Rb2K4Mg3Si3Te6Se6(100) slab [#113]; HSE06, as a correction to r2SCAN+rVV10; IP_HSE06: 5.84 eV; HSE06 electron affinity of the most stable surface: 3.60 eV
CsYTiNbO6F [P21], (100) surface; HSE06, as a correction to r2SCAN; IP_HSE06: 7.97 eV; EA (HSE06): 3.11 eV
Ni4MnRe2As4TeO26(0001) slab [#143]; HSE06, as a correction to r2SCAN+U+rVV10; IP_HSE06: 9.95 eV; HSE06 electron affinity of the most stable surface: 6.39 eV
dysprosium osmium oxide (Dy6OsO12) [#148], (0001) surface plane; HSE06, as a correction to r2SCAN+rVV10 (remark: 4f levels left out); IP_HSE06: 5.76 eV; EA (HSE06): 4.41 eV
Sn(SO4)F2(010) slab [#14]; HSE06, as a correction to r2SCAN+rVV10; IP_HSE06: 10.89 eV; HSE06 electron affinity of the most stable surface: 6.27 eV
Ba2CuMgO2TeF(001) slab [#129]; HSE06, as a correction to r2SCAN+rVV10; IP_HSE06: 1.48 eV; HSE06 electron affinity of the most stable surface: -0.63 eV
BaSrCuGaO3Se(001) slab [#129]; HSE06, as a correction to r2SCAN+rVV10; IP_HSE06: 2.23 eV; HSE06 electron affinity of the most stable surface: 0.54 eV
Ga2AlGe3As3O18(0001) slab [#149], against: Si; HSE06, as a correction to r2SCAN+rVV10; IP_HSE06: 10.50 eV; EA (HSE06): 6.39 eV